Calculated properties

r²SCAN+rVV10 predicts that a surface Hf atom (bonded to 6 O, and to F of the adsorbate; 1.8 Å below the adsorbate-free surface's top heavy atom) beside intact adsorbed TiF4 on amorphous HfO2 with 6.7 OH per nm² (coverage 0.84 per nm²) (remark: one small patch, and a learned potential made the glass; partly dissociated, with a bond stretched by over 18%; a bond of the surface opens) has a shortest bond length Hf-O of 2.02 Å, a longest bond length Hf-O of 2.31 Å and a bond length Hf-F (to the adsorbate) of 2.08 Å.